Simulation summary

compound, case, theory, remark, vertical level above valence band of β-Ga2O3 (charge +1 to 0) [eV], relaxation energy after the vertical transition (charge +1 to 0) [eV], vertical level above valence band of β-Ga2O3 (charge 0 to +1) [eV], relaxation energy after the vertical transition (charge 0 to +1) [eV], mass-weighted displacement ΔQ between the charge states (+1/0) [amu^½ Å]
V_O near the a-SiO₂/β-Ga₂O₃(-201) interface, "1.0 Å into the β-Ga2O3 from interface 1, at a site bonded to 3 Ga + 1 Si", HSE06, one site in one model; a metastable level; this method missed its lab check; includes rebonding, 4.64, 1.23, 1.59, 1.82, 14.9